Calculated properties

PBEsol predicts that the band of the skeletal bend at Si bonded to C, two O and Si (the 2nd highest in wavenumber of 3 such; one mode per cell) at the reacting site after the step Si-H* + SiPh(OMe)3 → Si-SiPh(OMe)2* + MeOH on H-terminated Si(100)-(2×1) (one H per dimer atom) (in-plane cell area of 1.2 nm²) (remark: the product may have lower forms) has a harm. freq. of 415 cm^-1. r2SCAN gives the boron-copper pair ($\mathrm{B_{Ga}}$–$\mathrm{Cu_{Ga}}$) in zinc-blende gallium monoarsenide (charge -1, Cs symmetry, local vibrational mode: the 3rd highest of 3) (remark: a nearby empty level may soften the modes too much) a harm. freq. of 473 cm^-1, a harmonic wavenumber for a supercell of 64 lattice sites with single-k-point sampling of 463 cm^-1 and a harmonic vibrational frequency with the defect's ¹¹B replaced by ¹⁰B of 495 cm^-1. PBEsol predicts that the band of the Si-O stretch of OH bonded to Si (mixed with the motion of the slab's own bonds; the 2nd highest in wavenumber of 3 such; 3 modes per cell) at the reacting site after the step O-H* + O-Ru(C5H5)* → (O)2Ru* + CpH (earlier: RuCp2 binds at O-H and loses Cp as CpH) on a-SiO$_2$ (4.1 OH/nm²) (in-plane cell area of 1.5 nm²) (remark: such values missed their lab check in r2SCAN+rVV10; one small patch, and a learned potential made the glass; the product may have lower forms) has a harmonic freq. (intensity-weighted avg.) of 945 cm^-1. r²SCAN+rVV10 gives the band of the antisymmetric Mo-C stretch of C bonded to Mo and O (3 modes per cell) at the reacting site after the step Mo(CO)6 → Mo(CO)5* + CO on β-phase Si$_3$N$_4$ (0001) surface with areal densities of 6.0 NH$_2$/nm² and 6.0 NH/nm² (in-plane cell area of 1.5 nm²) (remark: such values missed their lab check in r2SCAN+rVV10; the product may have lower forms; less sure, as it couples to atoms that were held) a harmonic freq. (intensity-weighted avg.) of 392 cm^-1 and a harmonic band position after H → D exchange of 393 cm^-1.